## Mg2Ir3Ga [R-3m]
AM05 results
remark: doubtful: it includes the strain energy of another functional's geometry
formation energy from the elements: -0.26 eV atom⁻¹

## Zn$_{2}$GePbP$_{4}$ [I-4, no. 82]
SevenNet-0 (machine-learned potential) results
formation energy from the elements: -0.05 eV atom⁻¹

## Zr$_{2}$IrNi$_{3}$Si$_{4}$ [P-4m2, no. 115]
DFT (LDA) results
remark: doubtful: it includes the strain energy of another functional's geometry
formation energy from the elements: -0.93 eV atom⁻¹

## Cu$_{2}$MgGeSe$_{4}$ [I-4, no. 82]
DFT-HSE06 results
formation energy from the elements: -0.63 eV atom⁻¹

## Ra$_{4}$SrTe$_{5}$ [R-3m, no. 166]
DFT-r2SCAN results
formation energy from the elements: -2.00 eV atom⁻¹

## YCoC [P4$_{2}$/mmc, no. 131]
DFT-PBEsol results
formation energy from the elements: -0.36 eV atom⁻¹

## V$_{2}$NiAs [P2$_{1}$/m, no. 11]
DFT-r2SCAN results
formation energy from the elements: -0.30 eV atom⁻¹

## Ba$_{2}$Pd$_{3}$ [R-3m, no. 166]
vdW-DF results
remark: doubtful: it includes the strain energy of another functional's geometry
formation energy from the elements: -0.68 eV atom⁻¹

## C$_{5}$H$_{4}$N$_{2}$O$_{3}$Te$_{2}$ [P-1, no. 2]
DFT (LDA) results
remark: doubtful: it includes the strain energy of another functional's geometry
formation energy from the elements: -0.37 eV atom⁻¹

## CuNi3Au3In3 [P3m1]
AM05 results
remark: doubtful: it includes the strain energy of another functional's geometry
formation energy from the elements: -0.01 eV atom⁻¹

## Ga$_{2}$Bi$_{2}$Se$_{5}$ [P-3m1, no. 164]
DFT (LDA) results
remark: doubtful: it includes the strain energy of another functional's geometry
formation energy from the elements: -0.35 eV atom⁻¹

## Ir$_{6}$CoSi$_{7}$ [P4/mmm, no. 123]
DFT-PBEsol results
formation energy from the elements: -0.41 eV atom⁻¹

## BaBi4O6Br2 [I4/mmm]
r2SCAN+D3(BJ) results
formation energy from the elements: -1.56 eV atom⁻¹

## Hf5Ga4 [P63/mcm]
MACE-MPA-0 (machine-learned potential) results
formation energy from the elements: -0.48 eV atom⁻¹

## Zr8Co6PdPt [P2/m]
SevenNet-l3i5 (machine-learned potential) results
remark: doubtful: it relaxed to a cell whose proportions differ from the given one's by over 8%
formation energy from the elements: -0.42 eV atom⁻¹

## Mg$_{2}$IrRhZn$_{4}$ [Amm2, no. 38]
DFT-PBEsol results
formation energy from the elements: -0.22 eV atom⁻¹

## SrCo$_{3}$O$_{4}$ [Cmmm, no. 65]
DFT-PBEsol results
formation energy from the elements: -1.23 eV atom⁻¹

## ZrSn$_{2}$Se$_{6}$ [P-3m1, no. 164]
r2SCAN+D3(BJ) results
formation energy from the elements: -0.82 eV atom⁻¹

## silver gallium selenide [Ibam, no. 72]
WC results
remark: doubtful: it includes the strain energy of another functional's geometry
formation energy from the elements: -0.32 eV atom⁻¹
expt.: AgGaSe2 (I-42d): formation enthalpy -239.4 kJ/mol (298 K, EMF)

## ScCuF$_{6}$ [R-3m, no. 166]
DFT-r2SCAN results
formation energy from the elements: -2.58 eV atom⁻¹

## CdPb3S3Se [R3m]
r2SCAN+rVV10 results
remark: doubtful: it includes the strain energy of another functional's geometry
formation energy from the elements: -0.72 eV atom⁻¹

## Pb3Si3N8 [P-6]
WC results
formation energy from the elements: 0.08 eV atom⁻¹

## Ag7AuIn2Sb [Cm]
DFT-r2SCAN results
formation energy from the elements: -0.02 eV atom⁻¹

## Sc$_{4}$In$_{2}$BN$_{7}$ [I4mm, no. 107]
DFT-r2SCAN results
formation energy from the elements: -0.98 eV atom⁻¹

## SrAu$_{2}$ [P6/mmm, no. 191]
DFT-PBEsol results
formation energy from the elements: -0.67 eV atom⁻¹

## PuSn$_{2}$ [Cmmm, no. 65]
PET-OMat-S (machine-learned potential) results
remark: doubtful: it relaxed to a cell whose proportions differ from the given one's by over 8%
formation energy from the elements: -0.29 eV atom⁻¹

## copper aluminum disulfide [R-3m, no. 166]
DFT-HSE06 results
formation energy from the elements: -0.88 eV atom⁻¹

## Sr$_{2}$HfMoO$_{6}$ [Fm-3m, no. 225]
DFT-PBEsol results
formation energy from the elements: -2.96 eV atom⁻¹

## Ga$_{2}$Zn$_{2}$O$_{5}$ [P-3m1, no. 164]
AM05 results
remark: doubtful: it includes the strain energy of another functional's geometry
formation energy from the elements: -1.60 eV atom⁻¹

## V2MoSe6 [P-1]
rVV10 results
formation energy from the elements: -0.56 eV atom⁻¹

## MnIrCoSn [F-43m, no. 216]
DFT-PBEsol results
formation energy from the elements: -0.13 eV atom⁻¹

## Ca$_{2}$TaO$_{4}$ [I4/mmm, no. 139]
DFT-r2SCAN results
formation energy from the elements: -3.02 eV atom⁻¹